Calculated properties

monoclinic Bi3La3SeTe2Y3 (Cm), at 1 gigapascals; HISS; density of states within about 0.4 eV of the Fermi energy 0.371 states/eV per atom
monoclinic BrClH2K4 (P2/m), +1.5% (001) biaxial strain; PET-OMat-S (machine-learned potential); volume 30.0 Å³/atom
hexagonal Co3Ni2Pd (P-6m2), -1% (11-20) biaxial strain; PET-OMat-S (machine-learned potential); strain energy per atom 2.347 meV atom⁻¹; average in-plane stress (tensile positive) -3.199 GPa
cubic InV3 (Pm-3n); PET-OMAD-S (machine-learned potential); C11 163.2 GPa; C12 150.4 GPa; C44 -2.84 GPa